1. Hf2TiNi2Pt2As4 (space group Pm): DFT (r2SCAN) compression modulus 138 GPa
2. Zn3CuBa4 (space group Pmm2): DFT (r2SCAN) average Bader charge of Ba 0.98 e, average Bader charge of Cu -1.05 e, average Bader charge of Zn -0.95 e
3. Pt2AgZn3 (space group P4/mmm): DFT (r2SCAN) real part of the dielectric function at 633 nm -10, ε″(633 nm) 12
4. Bi6In5Ba4 (space group Cmc2_1): r2SCAN+rVV10 Ba 5p orbital occupancy per atom 6.0, normalized first moment of the occupied Ba 5p projected density of states about E_F -14.43 eV, In 5s orbital occupancy per atom 1.5, normalized first moment of the occupied In 5s projected density of states about E_F -5.04 eV, In 5p orbital occupancy per atom 1.9, Bi 6s orbital occupancy per atom 1.8